We ran DFT-r2SCAN on monoclinic NbP₂ (space group C2/m, no. 12) and found that its percentage change in lattice constant a for a volume change of 1% is 0.27, its percent change in lattice parameter b per 1% change in volume is 0.43 and its percent expansion of the c axis for 1% volume expansion is 0.32.
When monoclinic BiBaO₃ (space group C2/m, no. 12) is calculated with DFT-r2SCAN, the percentage change in lattice constant a for a volume change of 1% is 0.33, the percent change in lattice parameter b per 1% change in volume is 0.37 and the percent expansion of the c axis for 1% volume expansion is 0.27.
We ran DFT-r2SCAN on marcasite-type CoSe₂ and found that its percentage change in lattice constant a for a volume change of 1% is 0.29, its percent change in lattice parameter b per 1% change in volume is 0.34 and its percent expansion of the c axis for 1% volume expansion is 0.38.
When rhombohedral Pt₂Se₃ (space group R-3m, no. 166) is calculated with r2SCAN+rVV10, the percentage change in lattice constant a for a volume change of 1% is 0.04 and the percent expansion of the c axis for 1% volume expansion is 0.91.
When orthorhombic Al₂Ca₅Si₂N₈ (space group Pbcn, no. 60) is calculated with DFT-r2SCAN, the percentage change in lattice constant a for a volume change of 1% is 0.37, the percent change in lattice parameter b per 1% change in volume is 0.31 and the percent expansion of the c axis for 1% volume expansion is 0.33.
We ran DFT-r2SCAN on MgZn3O4 (space group Cm) and found that its percentage change in lattice constant a for a volume change of 1% is 0.36, its percent change in lattice parameter b per 1% change in volume is 0.31 and its percent expansion of the c axis for 1% volume expansion is 0.32.
We ran r2SCAN+U on orthorhombic CaVO3 (space group Pnma) and found that its percentage change in lattice constant a for a volume change of 1% is 0.28, its percent change in lattice parameter b per 1% change in volume is 0.38 and its percent expansion of the c axis for 1% volume expansion is 0.34.
When trigonal PtRb₂F₆ (space group P-3m1, no. 164) is calculated with DFT-r2SCAN, the percentage change in lattice constant a for a volume change of 1% is 0.27 and the percent expansion of the c axis for 1% volume expansion is 0.46.
We ran DFT-r2SCAN on FeN2 (space group Pnnm) and found that its percentage change in lattice constant a for a volume change of 1% is 0.25, its percent change in lattice parameter b per 1% change in volume is 0.28 and its percent expansion of the c axis for 1% volume expansion is 0.47.
We ran DFT-r2SCAN on hexagonal BaGeSi₃O₉ (space group P-6c2, no. 188) and found that its percentage change in lattice constant a for a volume change of 1% is 0.37 and its percent expansion of the c axis for 1% volume expansion is 0.26.
When orthorhombic TiZrCuO₅ (space group P2₁2₁2₁, no. 19) is calculated with DFT-r2SCAN, the percentage change in lattice constant a for a volume change of 1% is 0.22, the percent change in lattice parameter b per 1% change in volume is 0.31 and the percent expansion of the c axis for 1% volume expansion is 0.48.
When hexagonal Sn₅Ir₆B₂ (space group P-62m, no. 189) is calculated with DFT-r2SCAN, the percentage change in lattice constant a for a volume change of 1% is 0.37 and the percent expansion of the c axis for 1% volume expansion is 0.26.
When NaGdGeO4 (space group Pnma) is calculated with DFT-r2SCAN, the percentage change in lattice constant a for a volume change of 1% is 0.30, the percent change in lattice parameter b per 1% change in volume is 0.36 and the percent expansion of the c axis for 1% volume expansion is 0.34.
When orthorhombic SnGeO₄ (space group Cmmm, no. 65) is calculated with DFT-r2SCAN, the percentage change in lattice constant a for a volume change of 1% is 0.38, the percent change in lattice parameter b per 1% change in volume is 0.42 and the percent expansion of the c axis for 1% volume expansion is 0.20.
We ran DFT-r2SCAN on orthorhombic Cd₄OS₃ (space group Pmn2₁, no. 31) and found that its percentage change in lattice constant a for a volume change of 1% is 0.35, its percent change in lattice parameter b per 1% change in volume is 0.33 and its percent expansion of the c axis for 1% volume expansion is 0.32.
We ran DFT-r2SCAN on monoclinic Ta₃LaO₉ (space group C2/m, no. 12) and found that its percentage change in lattice constant a for a volume change of 1% is 0.35, its percent change in lattice parameter b per 1% change in volume is 0.35 and its percent expansion of the c axis for 1% volume expansion is 0.31.
We ran r2SCAN+rVV10 on rhombohedral Lu₂Cs₃Cl₉ (space group R-3c, no. 167) and found that its percentage change in lattice constant a for a volume change of 1% is 0.31 and its percent expansion of the c axis for 1% volume expansion is 0.38.
We ran DFT-r2SCAN on K2PdO2 (space group Immm) and found that its percentage change in lattice constant a for a volume change of 1% is 0.15, its percent change in lattice parameter b per 1% change in volume is 0.32 and its percent expansion of the c axis for 1% volume expansion is 0.53.
We ran DFT-r2SCAN on monoclinic Ca₄GeN₄ (space group P2₁/c, no. 14) and found that its percentage change in lattice constant a for a volume change of 1% is 0.28, its percent change in lattice parameter b per 1% change in volume is 0.33 and its percent expansion of the c axis for 1% volume expansion is 0.41.
We ran DFT-r2SCAN on EuRu2Si2 (space group I4/mmm) and found that its percentage change in lattice constant a for a volume change of 1% is 0.21 and its percent expansion of the c axis for 1% volume expansion is 0.58.
When Sn2O(CN2) (space group Pccn) is calculated with DFT-r2SCAN, the percentage change in lattice constant a for a volume change of 1% is 0.74, the percent change in lattice parameter b per 1% change in volume is 0.07 and the percent expansion of the c axis for 1% volume expansion is 0.20.
We ran DFT-r2SCAN on CaAg2Ge2 (space group I4/mmm) and found that its percentage change in lattice constant a for a volume change of 1% is 0.39 and its percent expansion of the c axis for 1% volume expansion is 0.21.
When scheelite-type LuVO4 (space group I41/a) is calculated with DFT-r2SCAN, the percentage change in lattice constant a for a volume change of 1% is 0.28 and the percent expansion of the c axis for 1% volume expansion is 0.44.
When orthorhombic Zn₂Tm (space group Imma, no. 74) is calculated with DFT-r2SCAN, the percentage change in lattice constant a for a volume change of 1% is 0.29, the percent change in lattice parameter b per 1% change in volume is 0.38 and the percent expansion of the c axis for 1% volume expansion is 0.33.
When Hf2Ge (space group I4/mcm) is calculated with DFT-r2SCAN, the percentage change in lattice constant a for a volume change of 1% is 0.33 and the percent expansion of the c axis for 1% volume expansion is 0.33.
When monoclinic Mo₄Y₂O₁₅ (space group P2₁/c, no. 14) is calculated with DFT-r2SCAN, the percentage change in lattice constant a for a volume change of 1% is 0.45, the percent change in lattice parameter b per 1% change in volume is 0.10 and the percent expansion of the c axis for 1% volume expansion is 0.37.
We ran DFT-r2SCAN on monoclinic PtCaSr₂O₆ (space group P2₁/c, no. 14) and found that its percentage change in lattice constant a for a volume change of 1% is 0.30, its percent change in lattice parameter b per 1% change in volume is 0.38 and its percent expansion of the c axis for 1% volume expansion is 0.30.
We ran r2SCAN+U on trigonal CoAs₂O₆ (space group P-31m, no. 162) and found that its percentage change in lattice constant a for a volume change of 1% is 0.20 and its percent expansion of the c axis for 1% volume expansion is 0.60.
We ran r2SCAN+rVV10 on orthorhombic EuK₄P₂S₈ (space group Ibam, no. 72) and found that its percentage change in lattice constant a for a volume change of 1% is 0.31, its percent change in lattice parameter b per 1% change in volume is 0.43 and its percent expansion of the c axis for 1% volume expansion is 0.26.
We ran DFT-r2SCAN on Zr2InC MAX phase (space group P63/mmc) and found that its percentage change in lattice constant a for a volume change of 1% is 0.31 and its percent expansion of the c axis for 1% volume expansion is 0.38.
We ran DFT-r2SCAN on orthorhombic Ga₂Co₃Ge (space group Cmmm, no. 65) and found that its percentage change in lattice constant a for a volume change of 1% is 0.33, its percent change in lattice parameter b per 1% change in volume is 0.34 and its percent expansion of the c axis for 1% volume expansion is 0.32.
We ran DFT-r2SCAN on L10 PdFe and found that its percentage change in lattice constant a for a volume change of 1% is 0.35 and its percent expansion of the c axis for 1% volume expansion is 0.30.